rhombohedral Bi2Te3 (R-3m), interstitial Pd, in the growth that favours it most, with chemical potentials relative to the elements of -0.54 eV for Pd by r2SCAN+rVV10 with HSE06 band edges (remark: a lower state may be missing; the defect may not keep this charge in a larger cell; not checked against measurements) => formation energy with Fermi level at valence band top (charge +3) 1.16 eV
Ir (Fm-3m), freestanding (111) thin film (t = 5.12 nm), 23 atomic layers, 300 K, current along [10-1], by projection on atomic spheres by DFT-r2SCAN => share of the ballistic conductance (layer 1 from the top) 5.5 %, share of the ballistic conductance (layer 2 from the top) 4.7 %, share of the ballistic conductance (layer 3 from the top) 4.0 %, share of the ballistic conductance (layer 4 from the top) 4.1 %, share of the ballistic conductance (layer 5 from the top) 4.2 %, share of the ballistic conductance (layer 6 from the top) 4.3 %
diffusion of the interstitial B along the Σ11 (113)[1-10] symmetric tilt grain boundary in fluorite CoSi2 by RPBE (remark: not checked against measurements; a path might leave an antisite behind) => migration barrier (along [33-2]) 1.62 eV
reaction Cu(P(CH3)3)(acac)* → Cu(CH3C(O)CHC(CH2)O)(P(CH3)3)* + H* on Al-terminated θ-CuAl2(001) precovered with 1.6 acac per nm², 1.83 nm² cell, acac: acetylacetonate by r2SCAN+rVV10//rev-vdW-DF2 (remark: the same calculation in rev-vdW-DF2 missed its lab check on clean surfaces' barriers; the surface itself rearranges; an adsorbed state may be short-lived; it may split as it lands) => activation barrier from the adsorbed reactant 1.71 eV
rock salt MgO, (Ti(Mg) + V(O)) complex, charge 0, spin 1, about C4v symmetry by DD-PBE0 on HSE06 geometries => net spin on all the Mg atoms 0.12 electrons, net spin on all the O atoms 0.20 electrons, net spin on all the Ti atoms 1.68 electrons
shorted capacitor of polar (Pca21) Hf0.5Zr0.5O2 (001) on Ti-ended TiN(111) and under Ir(111), 8 cation planes thick, ordered alloy, rock-salt TiN and fcc Ir strained to fit the film, abrupt single-domain model, polarization counted from cubic fluorite, polarized toward the top interface by PBEsol on r2SCAN+rVV10 geometries (remark: not checked against measurements; the top electrode is strained by up to 6.9%) => out-of-plane electric field in the film (negative if it opposes the polarization) 9.4 MV/cm
cubic O₃SrTi, point defect Y(Ti) by DFT-HSE06 (remark: the host's gap is unsure; not checked against measurements) => transition level above valence band (+1/-1) 0.61 eV, transition level below conduction band (+1/-1) 2.72 eV
diamond-cubic Ge (Fd-3m), point defect Nb(Ge), neutral, 1 unpaired electron, Nb relaxed off the site, like an interstitial beside a vacancy, 1e20 defects/cm³ by r2SCAN + T-matrix and Boltzmann transport (remark: this method missed its lab check; leaves out scattering by the defect's spin or reorientation; rough, as its electronic state depends on the k-points) => reduction of the lattice thermal conductivity at 300 K 55 %, added thermal resistivity at 300 K 20 m K/kW
rutile MgF2 (P42/mnm), O on F's site by r2SCAN with HSE06 band edges (remark: a charge may not be stable; an unsure finite-size correction; the carriers may be the host's own; the host's gap may be too narrow; this method missed its lab check) => transition level above valence band (+3/+1) 0.03 eV, transition level below conduction band (+3/+1) 9.44 eV
GeS₂ in the amorphous state, one CO molecule, at one cell's lowest site, centred 3.04 Å from the nearest atom of the undisturbed glass, closest contact O to S 3.13 Å by rev-vdW-DF2 on r2SCAN+rVV10 geometries (remark: not checked against measurements; a learned potential made the glass) => solution energy (from the free gas, negative if bound) -0.12 eV
gas-phase CH₃OH activation by Co(CH₂CHCH₂)(CO)₂ through oxidative addition to yield CoH(CH₂CHCH₂)(CH₃O)(CO)₂ by ωB97X-D3(BJ) => Hirshfeld charge on the Co in the first reactant -0.01 e, O-H distance (reacting bond in the second reactant) 0.96 Å, O-H Mayer bond order (reacting bond in the second reactant) 0.98, Hirshfeld charge on the O in the second reactant -0.26 e
reaction Pt(CH3)2(Cp)* → Pt(CH3)2* + (Cp)* on Pt(111) by optB88-vdW//rev-vdW-DF2 (remark: the same calculation in rev-vdW-DF2 missed its lab check; an adsorbate's ring lies on the surface, and has nearly left its metal) => activation barrier from the adsorbed reactant 0.33 eV
GaInO₄Zn (P2/m), (Li(Zn) + Sn(Ga)) complex, Ga and Zn ordered in rows, charge +1, spin 1/2, about C1 symmetry, nucleus: O with 2 Ga at 1.97 to 1.98 Å and 1 Li at 2.14 Å, with the most spin by DFT-HSE06 => isotropic ¹⁷O hyperfine coupling a -52.8 MHz, axial ¹⁷O hyperfine coupling b (A∥ = a + 2b) -124 MHz, quadrupole coupling eQVzz/h of ¹⁷O -12.5 MHz, field-gradient asymmetry η 0.43, net spin on the atom (in its Voronoi cell) 0.814 electrons, net s spin on the atom (in its PAW sphere) 0.012 electrons
Al₃Ru₂ (I4/mmm), vacancy-mediated magnesium diffusion, on Al's site, paired with a vacancy of Al, rich limits set by the pure elements or spontaneous vacancies, ignoring other compounds by optB86b-vdW on r2SCAN geometries (remark: the same calculation in r2SCAN missed its lab check; an upper bound; diffusion in real samples may be far faster) => activation energy of diffusion with equilibrium vacancies (Ru-rich) 2.73 eV, activation energy of diffusion with equilibrium vacancies (Al-rich) 3.85 eV
reaction ZrCpCl3* + SiI3* → ZrCpCl2* + SiClI3* on Si-terminated ZrSi2(021) (axes c < a < b) by r2SCAN+rVV10//rev-vdW-DF2 (remark: the same calculation in rev-vdW-DF2 missed its lab check; the saddle has no imaginary mode on a rigid slab; close to its periodic image, so may depend on the cell's size; a lower path, on which other bonds change too, may exist) => activation barrier from the separately adsorbed reactants 1.13 eV
Sb₂Te₃, Te recoil, tetradymite structure, bonded to 3 Sb, 140-atom cell at 0 K, at r2SCAN+rVV10's lattice, kicked along [-0.48 1 -0.52 -0.01], 46° from pointing at a bonded neighbour, on a line that passes 0.2 Å from the Te atom 4.3 Å ahead, one trajectory after a recoil of 14.3 eV by r2SCAN molecular dynamics => number of vacant Sb sites left 0.00, number of vacant Te sites left 1, number of atoms left out of place (interstitial, shifted or on another element's site) 2, number of atoms that took a like atom's site 1, final distance of the struck atom from its site 4.0 Å
the gas-phase reaction CoCp2 + C6H5OH → Co(OC6H5)Cp + CpH, second reactant: a molecular model of a phenolic hydroxyl; surface modeled: an oxidised carbon mask, or a resist by transition-state theory with Eckart tunneling on ωB97M-V//ωB97X-D3(BJ) (remark: not checked against measurements; needs a change of spin, so may be far slower; another path, which needs no crossing of spins, may set the rate) => log10 of the rate constant in cm³ molecule⁻¹ s⁻¹ (100 °C, quartet path, high-pressure limit) -22.3, log10 of the rate constant in cm³ molecule⁻¹ s⁻¹ (200 °C, quartet path, high-pressure limit) -20.7, log10 of the rate constant in cm³ molecule⁻¹ s⁻¹ (300 °C, quartet path, high-pressure limit) -19.5, log10 of the rate constant in cm³ molecule⁻¹ s⁻¹ (400 °C, quartet path, high-pressure limit) -18.8
monoclinic HfO₂ (P2₁/c), (In(Hf) + V(O)) complex, charge -3, on the O site with 3 Hf at 2.04 to 2.14 Å by DFT-r2SCAN (remark: such values missed their lab check, which had only other elements; the frozen core may make Hf's shifts 10 to 20% too large) => initial-state Hf 4f binding-energy shift from the perfect crystal (one atom 2.8 Å from the defect's centre) -0.60 eV, initial-state Hf 4f binding-energy shift from the perfect crystal (one atom 2.9 Å from the defect's centre) -1.18 eV, initial-state Hf 4f binding-energy shift from the perfect crystal (one atom 3.9 Å from the defect's centre) -0.80 eV, initial-state Hf 4f binding-energy shift from the perfect crystal (one atom 4.1 Å from the defect's centre) -0.81 eV, initial-state Hf 4f binding-energy shift from the perfect crystal (one atom 4.3 Å from the defect's centre) -0.62 eV
CCHCHCC* dissociation into CCHCHC* and C* on the Al/Ru-terminated RuAl(110) surface by optB88-vdW//rev-vdW-DF2 (remark: not checked against measurements) => reaction energy (each species adsorbed separately) -0.09 eV
In vacancy close to the interface between Al₂O₃ and the cation-terminated (001) surface of In₀.₅Ga₀.₅As, 9.3 Å into the In0.5Ga0.5As from interface 2, the lower cation-terminated (001) face of In0.5Ga0.5As against Al2O3, at a site bonded to 4 As by TASK (remark: one site in one model; the defect moves or rebonds away from this site; the same calculation in HSE06 missed its lab check) => transition level above valence band of In0.5Ga0.5As (+1/-2) 0.22 eV
thermal atomic layer deposition of NiAl on the Al-terminated NiAl(100) surface from NiCp(NO) followed by AlH(CH₃)₂, doses: 10 Pa for 2 s then 100 Pa for 10 s, with 5 s purges by a mean-field microkinetic model on RPBE//rev-vdW-DF2 (worse than guessing on published processes) (remark: this model missed its lab check; growth from the precursor alone may be false; the precursor already loosens a ligand as it lands; the model has no sink for the precursor's carbon, so any that stays limits growth; saturation is unsure, as dense layers rebuild the surface; the cycles deposit an excess of the co-reactant's metal, with solid C favoured; the co-reactant alone keeps depositing its own metal) => net Al growth per cycle (300 °C) 110 atoms/nm², net Ni growth per cycle (300 °C) 0.00 atoms/nm²
4H-CSi (P6₃mc), (Mg(Si) + Mg(Si)) complex, 4H polytype, charge +1, spin 5/2, on the hexagonal site of Si and the quasi-cubic site of Si, about Cs symmetry, nucleus: C with 3 Si at 1.86 Å and 1 Mg at 2.13 Å, 3.48 Å from the atom with the most spin, mean of 2 alike by PBEsol on HSE06 geometries (remark: not a gapped ground state in this method) => isotropic ¹³C hyperfine coupling a 5.16 MHz, axial ¹³C hyperfine coupling b (A∥ = a + 2b) 6.89 MHz, net spin on the atom (in its Voronoi cell) 0.383 electrons
Ag interstitial in a-AlN, charge 0, mean over cells' lowest sites by DFT-r2SCAN (remark: this method missed its lab check; a learned potential made the glass; charge or spin leaves the guest in some cells) => distance from Ag to its nearest atom 2.27 Å
wurtzite Al0.67Sc0.33N with Mg on 8.33% of the cation sites and Si on 8.33% of the cation sites, stress-free, one quasi-random Al24Sc16Si4Mg4N48 cell, uniform polarization reversal through the layered hexagonal structure by r2SCAN+rVV10 => mean travel of the anions relative to the cations 1.045 Å, effective charge of an anion over its travel -3.04 e